First-principles data

reduced-density amorphous InGaZnO₄ (ρ = 5.53 g cm⁻³), Ga atom (bonded to 4 O; to 5 O without the defect; 3.14 Å from the defect) at an O vacancy holding one H (charge -1; as H on metal; the missing O was bonded to 1 In and 2 Zn; nearest metals Zn at 1.2 Å, In at 1.9 Å, Zn at 2.1 Å, Ga at 3.1 Å and Zn at 3.7 Å) by LAK on r2SCAN geometries (remark: such values missed their lab check; a learned potential made the glass; metals trap two of the electrons, and in HSE06 such forms are almost never as stable as charge +1; includes a lasting rearrangement of the glass) -> ⁷¹Ga QCC (C_Q) -10.2 MHz
amorphous gallium zinc oxide with an atomic Ga:Zn ratio of 5:1, Ga atom (bonded to 5 O; 3.81 Å from the defect) at an O vacancy (charge +2; the missing O was bonded to 2 Ga and 2 Zn; nearest metals Ga at 2.2 Å, Ga at 2.4 Å, Zn at 2.5 Å, Zn at 2.7 Å and Ga at 3.0 Å) by r²SCAN (remark: such values missed their lab check; a learned potential made the glass; includes a lasting rearrangement of the glass) -> ⁷¹Ga QCC (C_Q) -11.0 MHz, asymmetry parameter of the nuclear quadrupole interaction 0.80
amorphous indium gallium oxide with an atomic In:Ga ratio of 1:5, Ga atom (bonded to 4 O; to 5 O without the defect; 2.58 Å from the defect) at an O vacancy (charge +2; the missing O was bonded to 3 Ga; nearest metals Ga at 2.1 Å, Ga at 2.6 Å, Ga at 2.7 Å, Ga at 3.1 Å and Ga at 3.4 Å) by HSE06 on r2SCAN geometries (remark: such values missed their lab check; a learned potential made the glass; includes a lasting rearrangement of the glass) -> ⁷¹Ga QCC (C_Q) 17.3 MHz
amorphous phase of In-Ga-Zn-O with 3:1:2 cation stoichiometry, Ga atom (bonded to 5 O at 1.82 to 2.12 Å), pristine, quenched model 1 by HSE06 on r2SCAN geometries (remark: such values missed their lab check; a learned potential made the glass) -> ⁷¹Ga QCC (C_Q) -18.4 MHz
amorphous indium gallium oxide with an atomic In:Ga ratio of 1:1, Ga atom (bonded to 4 O; 3.70 Å from the defect) at interstitial H (charge -1; as H on metal; nearest metals Ga at 1.7 Å, In at 2.0 Å, Ga at 2.7 Å, In at 3.3 Å and In at 3.3 Å) by LAK on r2SCAN geometries (remark: such values missed their lab check; a learned potential made the glass; usually not the lowest form at this charge; the sign means little, as η is near 1) -> ⁷¹Ga QCC (C_Q) 12.5 MHz
amorphous phase of In-Ga-Zn-O with 2:1:1 cation stoichiometry, Ga atom (bonded to 5 O at 1.84 to 2.27 Å), pristine, quenched model 3 by r²SCAN (remark: such values missed their lab check; a learned potential made the glass) -> ⁷¹Ga QCC (C_Q) 11.9 MHz, asymmetry parameter of the nuclear quadrupole interaction 0.56
amorphous phase of In-Ga-Zn-O with 1:3:2 cation stoichiometry, Ga atom (bonded to 4 O; 3.62 Å from the defect) at an O vacancy (charge +2; the missing O was bonded to 2 In and 1 Ga; nearest metals Ga at 2.0 Å, Ga at 2.4 Å, In at 2.4 Å, In at 3.0 Å and Ga at 3.0 Å) by r²SCAN (remark: such values missed their lab check; a learned potential made the glass; includes a lasting rearrangement of the glass) -> ⁷¹Ga QCC (C_Q) -13.0 MHz, asymmetry parameter of the nuclear quadrupole interaction 0.75
Ga₂O₃ in the amorphous phase, Ga atom (bonded to 4 O; 3.73 Å from the defect) at interstitial H (charge +1; as a hydroxyl; nearest metals Ga at 2.4 Å, Ga at 2.5 Å, Ga at 2.6 Å, Ga at 2.7 Å and Ga at 3.2 Å) by r²SCAN (remark: such values missed their lab check; a learned potential made the glass) -> ⁷¹Ga QCC (C_Q) -15.7 MHz, asymmetry parameter of the nuclear quadrupole interaction 0.48
amorphous gallium zinc oxide with an atomic Ga:Zn ratio of 1:2, Ga atom (bonded to 4 O at 1.80 to 1.90 Å), pristine, quenched model 2 by r²SCAN (remark: such values missed their lab check; a learned potential made the glass; the sign means little, as η is near 1) -> ⁷¹Ga QCC (C_Q) 13.9 MHz, asymmetry parameter of the nuclear quadrupole interaction 0.93
amorphous In-Ga-Zn oxide (In:Ga:Zn = 1:2:1), Ga atom (bonded to 4 O; 3.79 Å from the defect) at an O vacancy holding one H (charge -1; as H on metal; the missing O was bonded to 3 Ga; nearest metals Ga at 1.4 Å, Zn at 2.0 Å, Ga at 2.3 Å, Zn at 3.0 Å and Ga at 3.2 Å) by r²SCAN (remark: such values missed their lab check; a learned potential made the glass; metals trap two of the electrons, and in HSE06 such forms are almost never as stable as charge +1; the sign means little, as η is near 1) -> ⁷¹Ga QCC (C_Q) -10.4 MHz, asymmetry parameter of the nuclear quadrupole interaction 0.97
amorphous phase of In-Ga-Zn-O with 4:1:1 cation stoichiometry, Ga atom (bonded to 4 O at 1.81 to 1.91 Å), pristine, quenched model 2 by r2SCAN with semicore states (remark: such values missed their lab check; a learned potential made the glass) -> ⁷¹Ga QCC (C_Q) 18.6 MHz